First-principles data

We ran DFT-r2SCAN on PdPt3Si8 [No. 12] and found that its volumetric mass density is 7.953 g/cc, its ⟨d_NN⟩ is 2.394 Å, its a-axis lattice constant is 11.31 Å, its unit-cell edge length b is 5.613 Å, its c lattice constant is 8.264 Å and its conventional unit-cell parameter β is 133.2 degrees.

We ran DFT-r2SCAN on Na2LaSbS4 [P2/m] and found that its volumetric mass density is 3.728 g/cc, its ⟨d_NN⟩ is 2.838 Å, its a-axis lattice constant is 7.052 Å, its unit-cell edge length b is 4.099 Å, its c lattice constant is 7.111 Å and its conventional unit-cell parameter β is 109.6 degrees.

When V3AlN [No. 63] is calculated with DFT-PBEsol, the volumetric mass density is 5.469 g/cc, the ⟨d_NN⟩ is 2.087 Å, the a-axis lattice constant is 2.867 Å, the unit-cell edge length b is 10.34 Å, the c lattice constant is 7.941 Å and the mean Al–neighbor distance (8 nearest neighbors) is 2.614 Å.

When TiNiPdSiGe [No. 44] is calculated with DFT-r2SCAN, the volumetric mass density is 7.157 g/cc, the ⟨d_NN⟩ is 2.400 Å, the mean Ni–neighbor distance (8 nearest neighbors) is 2.526 Å and the mean Pd–neighbor distance (8 nearest neighbors) is 2.518 Å.

When Nb2Mo3WCr2N4 [No. 107] is calculated with DFT-PBEsol, the volumetric mass density is 9.738 g/cc, the ⟨d_NN⟩ is 2.077 Å, the a-axis lattice constant is 4.291 Å, the c lattice constant is 15.14 Å, the mean nearest-neighbour distance of Mo is 2.098 Å and the mean nearest-neighbour distance of W is 1.990 Å.

When SnGe2Si3C2 [No. 6] is calculated with DFT-r2SCAN, the volumetric mass density is 4.426 g/cc, the ⟨d_NN⟩ is 2.010 Å, the a-axis lattice constant is 6.154 Å, the unit-cell edge length b is 3.508 Å, the c lattice constant is 6.471 Å and the conventional unit-cell parameter β is 91.53 degrees.

We ran DFT-PBEsol on Pu4Bi3Sb [No. 221] and found that its volumetric mass density is 11.63 g/cc, its ⟨d_NN⟩ is 3.134 Å, its a-axis lattice constant is 6.267 Å, its mean Bi–neighbor distance (6 nearest neighbors) is 3.134 Å and its mean Sb–neighbor distance (6 nearest neighbors) is 3.134 Å.

When Sc2Co3RhSn2 [Fmmm] is calculated with DFT-r2SCAN, the volumetric mass density is 8.128 g/cc, the ⟨d_NN⟩ is 2.710 Å, the a-axis lattice constant is 6.479 Å, the unit-cell edge length b is 8.690 Å, the c lattice constant is 8.811 Å and the mean Co–neighbor distance (8 nearest neighbors) is 2.722 Å.

When Ba2CdAsP [No. 46] is calculated with DFT-HSE06, the volumetric mass density is 5.165 g/cc, the ⟨d_NN⟩ is 2.939 Å, the a-axis lattice constant is 6.637 Å, the unit-cell edge length b is 7.181 Å, the c lattice constant is 13.30 Å and the mean As–neighbor distance (2 nearest neighbors) is 2.773 Å.

When CsAgRuBr6 [No. 149] is calculated with DFT-PBEsol, the volumetric mass density is 4.226 g/cc, the ⟨d_NN⟩ is 2.623 Å, the a-axis lattice constant is 6.836 Å, the c lattice constant is 7.975 Å and the mean nearest-neighbour distance of Br is 2.469 Å.

When Co3Rh2NiAl6 [No. 71] is calculated with DFT-PBEsol, the volumetric mass density is 6.939 g/cc, the ⟨d_NN⟩ is 2.479 Å, the a-axis lattice constant is 4.091 Å, the unit-cell edge length b is 5.747 Å, the c lattice constant is 12.28 Å and the mean Rh–neighbor distance (8 nearest neighbors) is 2.516 Å.

We ran DFT-r2SCAN on LaBiPbSnO6 [No. 146] and found that its volumetric mass density is 8.186 g/cc, its ⟨d_NN⟩ is 2.181 Å, its a-axis lattice constant is 6.110 Å, its mean La–neighbor distance (6 nearest neighbors) is 2.473 Å and its mean Bi–neighbor distance (6 nearest neighbors) is 2.406 Å.

We ran DFT-r2SCAN on Zr2CoRuSi2 [No. 12] and found that its volumetric mass density is 7.168 g/cc, its ⟨d_NN⟩ is 2.475 Å, its mean Co–neighbor distance (6 nearest neighbors) is 2.434 Å and its mean Ru–neighbor distance (6 nearest neighbors) is 2.528 Å.

We ran DFT-PBEsol on BaSrInGaO5 [No. 8] and found that its volumetric mass density is 5.985 g/cc, its ⟨d_NN⟩ is 2.091 Å, its a-axis lattice constant is 8.418 Å, its unit-cell edge length b is 15.33 Å, its c lattice constant is 5.834 Å and its conventional unit-cell parameter β is 133.8 degrees.

We ran DFT-r2SCAN on CoPt7Ge4 [No. 6] and found that its volumetric mass density is 15.68 g/cc, its ⟨d_NN⟩ is 2.459 Å, its a-axis lattice constant is 6.004 Å, its unit-cell edge length b is 3.907 Å, its c lattice constant is 7.745 Å and its conventional unit-cell parameter β is 91.97 degrees.

We ran DFT-HSE06 on Mg2Zn3S2O3 [No. 1] and found that its volumetric mass density is 3.976 g/cc, its ⟨d_NN⟩ is 2.054 Å, its a-axis lattice constant is 4.965 Å, its unit-cell edge length b is 5.971 Å, its c lattice constant is 6.033 Å and its mean O–neighbor distance (4 nearest neighbors) is 2.009 Å.